With DFT-r2SCAN, we obtain for chalcopyrite CdSnP2 (I-42d) a r2SCAN-calculated gap in the absence of spin-orbit effects of 0.84 eV. Measurements on it find a band gap of 1.17 eV (chalcopyrite, direct, lowest interband transition A).
Calculations on Li3Al(BO3)2 (P-1) with DFT-r2SCAN yield a r2SCAN-calculated gap in the absence of spin-orbit effects of 5.72 eV.
Calculations on FrK2Ag3As2 (R-3m, #166) with DFT-r2SCAN yield a r2SCAN-calculated gap in the absence of spin-orbit effects of 1.22 eV.
Calculations on Lu(OH)2Cl (Pnma, #62) with DFT-r2SCAN yield a r2SCAN-calculated gap in the absence of spin-orbit effects of 5.39 eV.